Al₂Ca₃O₆ (I4/mmm, #139) | Boltzmann equation in r2SCAN | ratio of coherence conductivity κ_c to total lattice thermal conductivity κ_L at 300 K (BTE with the r2SCAN functional) 11.05 % | max/min LTC anisotropy at 300 K (DFT-r2SCAN + BTE) 1.80 | lattice thermal conductivity along the least conductive direction at 300 K (r2SCAN) 4.67 W/(m·K) | average phonon linewidth-to-frequency ratio at 300 K from the Boltzmann transport equation with r2SCAN 2.70 % | mean κ_lat at T = 300 K obtained by solving the phonon Boltzmann equation with r2SCAN force constants 7.18 W/(m·K)